At the PBEsol level, orthorhombic MoWSO3 (space group Amm2, No. 38) (remark: doubtful: the cell and its end members may not have kept one structure) shows a mixing energy relative to WMoO4 and WMoS4 in the Cmmm structure of 145.9 meV per atom.